Calculated properties

Compound; Space group; Method; Frohlich binding (hole) [meV]; Frohlich binding (electron) [meV]
chalcopyrite zinc silicon arsenide; I-42d, tetragonal; DFT-r2SCAN; 4; 5
PbTi2O5; Pmmn; DFT-r2SCAN; 192; 210
wurtzite cadmium telluride; -; DFT-r2SCAN; 16; 6
ordered SiSe0.5S1.5; Cm, monoclinic; DFT-r2SCAN; 57; 44
ordered AlSb0.125As0.875; F-43m, cubic; DFT-r2SCAN; 13; 9
Cu2BeSnTe4; I-4; DFT-r2SCAN; 3; 2
ordered MoSe0.5S1.5; P3m1, trigonal; DFT-r2SCAN; 1; 1
indium niobate; P2/c, monoclinic; DFT-r2SCAN; 239; 181
ordered Hg0.5Zn0.5Se; Pmn2_1, orthorhombic; DFT-r2SCAN; 15; 5
RhSbSe; P2_13, cubic; DFT-r2SCAN; 4; 10
Zn3BeSe4; P-43m, cubic; DFT-r2SCAN; 32; 15
cubic double perovskite barium zinc tungstate; -; DFT-r2SCAN; 194; 228
Ba2AlSbO6; Fm-3m, cubic; DFT-r2SCAN; 235; 95
TmAcW2N6; C2/c; DFT-r2SCAN; 91; 107
Cu2MgSiSe4; Pmn21; DFT-r2SCAN; 20; 9
Fe2TiSi; Fm-3m; DFT-r2SCAN; 12; 23
InSbS3; Pnma, orthorhombic; DFT-r2SCAN; 51; 38
BaSb2O6; P-31m; DFT-r2SCAN; 317; 115
CuInGa4Se8; P-42m, tetragonal; DFT-r2SCAN; 30; 8
ordered In0.125Ga0.875N; Cm, monoclinic; DFT-r2SCAN; 103; 35
chalcopyrite copper aluminum sulfide; -; DFT-r2SCAN; 39; 22
Hf3GeO8; I-42m, tetragonal; DFT-r2SCAN; 258; 207
chalcopyrite magnesium silicon phosphide; -; DFT-r2SCAN; 18; 16
scheelite-type strontium molybdate; -; DFT-r2SCAN; 279; 256
YSc3O6; P21/m; DFT-r2SCAN; 226; 185
β-lead monoxide; -; DFT-r2SCAN; 268; 58
Ba(PF6)F; P-1, triclinic; DFT-r2SCAN; 774; 198
ordered GeSe0.5S0.5; P2_1/m, monoclinic; DFT-r2SCAN; 22; 14
AgZn2AlS4; I-42m; DFT-r2SCAN; 53; 23
rutile magnesium fluoride; P4_2/mnm, tetragonal; DFT-r2SCAN; 551; 226
ordered Ga0.75Al0.25N; Cm, monoclinic; DFT-r2SCAN; 144; 49
ordered Ge0.75Si0.25O2; P3_221, trigonal; DFT-r2SCAN; 865; 129